Compound, Space group, Case, Method, Remark, Result
gaseous SbH2(NHMe), -, name: dihydrido(methylamido)antimony, binary-encounter-Bethe (BEB) theory on Hartree-Fock orbitals with an ωB97M-V threshold, not checked against measurements, electron-impact ionisation rate coefficient for Maxwellian electrons at kT = 2 eV 5.1e-16 m³/s; electron-impact ionisation rate coefficient for Maxwellian electrons at kT = 3 eV 3.4e-15 m³/s; electron-impact ionisation rate coefficient for Maxwellian electrons at kT = 5 eV 1.9e-14 m³/s; electron-impact ionisation rate coefficient for Maxwellian electrons at kT = 10 eV 8.5e-14 m³/s
alpha-NbO2, I4_1/a, "H_O, 16f Wyckoff site, 3 Nb neighbours, mean distance 2.04 Å", r²SCAN with HSE06 band edges, a lower state may be missing; a further charge may be stable; this method missed its lab check, highest stable charge q 1 e
MeCHO adsorbed on α-cristobalite SiO2(101) with 4.9 single silanols per nm², -, "coverage 0.61 per nm², reacted: C2H5O2 (with OH from the surface, on Si)", HSE06-D3//r²SCAN+rVV10, the same calculation in r2SCAN+rVV10 missed its lab check; other products may be lower, "reactive chemisorption energy, gas-phase reference (negative = exothermic) -0.95 eV"
gas-phase dissociative electron attachment e⁻ + AlMe2(PH3) → AlMe(PH3)⁻ + CH3, -, -, B2GP-PLYP-D3(BJ)//ωB97X-D3(BJ), not checked against measurements, thermochemical threshold at 0 K 2.12 eV
a-InGaO (In:Ga = 3:1), -, "O atom (bonded to 3 In; 2.71 Å from the defect) at an O vacancy (charge 0; the missing O was bonded to 4 In; nearest metals In at 1.9 Å, In at 2.1 Å, In at 2.3 Å, In at 3.0 Å and Ga at 3.2 Å)", DFT-r2SCAN, such values missed their lab check; a learned potential made the glass; it may ionize in a larger cell, ¹⁷O quadrupole coupling constant (C_Q) 4.71 MHz; EFG tensor asymmetry 0.56
bare tungsten(110), -, "HfCl4 adsorbed on a full inhibitor layer of butylamine (bound by BuNH2 → C4H10N* + ½ H2; 6.1 per nm²), less one molecule per cell,, A = 1.48 nm² per cell", r²SCAN+rVV10, not checked against measurements, energy change on adsorption of the intact molecule (negative if bound) -0.43 eV
OH-terminated amorphous Al2O3 (7.2 OH nm⁻²), -, "methylsilane adsorbed, A = 1.11 nm² per cell", transition-state theory on optB88-vdW//r²SCAN+rVV10, not checked against measurements; includes a surface proton's move; one patch of a glass that a learned potential made; the slab has a lower form, "Arrhenius E_des for intact molecular desorption at 250 °C 0.46 eV; lg(k_des/s⁻¹), molecular desorption, T = 150 °C 10.2; lg(k_des/s⁻¹), molecular desorption, T = 250 °C 11.2; lg(k_des/s⁻¹), molecular desorption, T = 350 °C 11.9; lg(k_des/s⁻¹), molecular desorption, T = 450 °C 12.4"
antipolar orthorhombic (Pbca) ZrO2 with Lu on 3.12% of the cation sites and Nb on 3.12% of the cation sites, -, "stress-free, one quasi-random Zr30LuNbO64 cell", HSE06 on r²SCAN+rVV10 geometries, not checked against measurements, computed bandgap energy (counting any defect levels) 4.73 eV
"MoO2Cl2 on Cl-terminated Si0.5Ge0.5(100)-(2×1), with one Cl per dimer atom", -, "coverage 0.82 per nm², reacted: MoO2Cl3 (with Cl from the surface, on Si)", HSE06-D3//r²SCAN+rVV10, not checked against measurements; one random arrangement of the alloy; other products may be lower, "reactive chemisorption energy, gas-phase reference (negative = exothermic) -0.67 eV"
vapor-phase elimination of atomic Br from WCl2Br3 to give WCl2Br2, -, -, B2GP-PLYP-D3(BJ)//ωB97X-D3(BJ), not checked against measurements, BDE at 0 K 2.29 eV
"cleavage of hydrogen from surface-bound NH3, with NH2 and H both staying adsorbed, on NbSi2(10-12) terminated by silicon", -, -, rev-vdW-DF2, not checked against measurements, reaction energy with each species adsorbed separately -0.83 eV
gaseous GeO(OH), -, name: hydroxooxogermanium, ωB97M-V//ωB97X-D3(BJ), -, change in anion energy upon geometry optimization from the neutral structure -0.23 eV